1. ZrTiNb2Ni4Si8 (space group I4mm): PBEsol ΔH_f -0.67 eV per atom
2. Cu5Pd4 (space group Immm): HISS computed band gap E_g 0.00 eV
3. B4MoV2(100) (space group Immm), 4.5 Å thick film: PBEsol E_surf 3.77 J/m^2
4. NpOS (space group P4/nmm): PBEsol+U maximum spin magnetic moment on a single atom 2.800 μB